Computed values

PBE0-D3(BJ)//ωB97X-D3(BJ) predicts that the gas-phase reaction Al(CH3CH(CH3)O)(CH3)2 + SiH(NH2)3 → AlH(CH3CH(CH3)O)(CH3) + Si(CH3)(NH2)3 (second reactant: a molecular model of a hydride on nitride; surface modeled: silicon nitride) (remark: not checked against measurements; another of the model's groups binds in the highest saddle, which may lie too low) has a Δ‡H at 298 K (singlet PES, referenced to separated reactants) of 27.1 kJ mol⁻¹. ωB97M-V//ωB97X-D3(BJ) predicts that gaseous CuI (name: copper monoiodide) has a cation relaxation energy (E$_{relaxed}$ − E$_{neutral}$ geometry) of -0.01 eV and an anion relaxation energy (E$_{relaxed}$ − E$_{neutral}$ geometry) of -0.07 eV. transition-state theory on rev-vdW-DF2//r2SCAN+rVV10 gives the reaction Ru(C6H6)(chd) → Ru(C6H6)* + chd (Ru(C6H6)(chd) = (benzene)(1,3-cyclohexadiene)ruthenium) on amorphous Ta2O5 with 4.7 OH per nm² (1.27 nm² cell, gas at 10 Pa) (remark: this method missed its lab check on sticking probabilities; a lower path may exist; one patch of a glass that a learned potential made; the saddle may be that of another motion; the slab has a lower form; with estimated vibrations) a log10 of the forward rate constant from the adsorbed state (s⁻¹) at 250 °C of -9.7. ωB97M-V//r2SCAN+rVV10 predicts that MoO2Cl2 adsorbed on bare amorphous HfO$_2$ surface (A = 1.19 nm² per cell) (remark: not checked against measurements; one patch of a glass that a learned potential made) has a non-dissociative adsorption energy (negative if bound) of -3.08 eV.